We ran GGA-PBEsol on Mn3Fe4 (space group I4/mmm) and found that its calculated band gap is 0.00 eV.
We ran HSEsol on Te$_3$MoO$_{12}$ (space group Pmmm, #47) (keeping the W$_3$MoO$_{12}$ lattice) and found that its calculated band gap is 0.00 eV.
When HfTiNi$_2$Si$_2$ (space group R3m, #160) ((0001) in-plane biaxial strain of -1.5%) is calculated with GGA-PBEsol, the calculated band gap is 0.66 eV.
We ran MACE-MPA-0 (machine-learned potential) on InBiS$_2$ (space group R$\bar{3}$m, #166) ((0001) in-plane biaxial strain of +2.4%) and found that its energy relative to the unstrained cell is 12.54 meV/atom and its mean in-plane stress, positive in tension is 3.073 GPa.
We ran HSE on Nb$_8$Au (space group I4/mmm, #139) ((001) in-plane biaxial strain of -1%) and found that its density of states within about 0.2 eV of the Fermi level is 0.714 states/eV per atom, its energy relative to the unstrained cell is 3.011 meV/atom and its mean in-plane stress, positive in tension is -2.752 GPa.
When Y$_2$OsPt$_3$Si$_4$ (space group P$\bar{4}$m2, #115) (ε$_{biax}$ = +2.4% in the (001) plane, all other strains zero) is calculated with r2SCAN-L, the calculated band gap is 0.00 eV.
When MgSn$_2$Cl$_6$ (space group C2/m, #12) is calculated with vdW-DF2, the calculated smallest direct gap is 3.485 eV.
We ran SevenNet-l3i5 (machine-learned potential) on monoclinic WO$_3$ (space group P2$_1$/c, #14) ((010) in-plane biaxial strain of +1.5%) and found that its energy relative to the unstrained cell is 4.989 meV/atom and its mean in-plane stress, positive in tension is 4.043 GPa.